Computed values

1. rhombohedral LaOF: r²SCAN + SOC valence-band spin splitting Δ_v 0.00 meV, valence-band spin-splitting strength α_v 0.00 eV Å, spin splitting Δ_CB 0.00 meV, spin-splitting parameter α of the conduction band 0.00 eV Å
2. trigonal K₃PbMn₂Cl₉ in P3̄m1: r²SCAN+U+rVV10 occupation n_3p per K atom 6.0, potassium 3p band centre (filled states only, valence band top at zero) -12.76 eV, occupation n_6s per Pb atom 2.0, lead 6s band centre (filled states only, valence band top at zero) -6.07 eV, occupation n_6p per Pb atom 1.3, occupation n_3d per Mn atom 5.2
3. Cs2AgPu3O12 in R-3m: r2SCAN ab-plane effective electron mass 1.4 m₀
4. hexagonal Sr₅Pa₃O₁₂ in P6̄2m: r2SCAN formation energy -3.5 eV/atom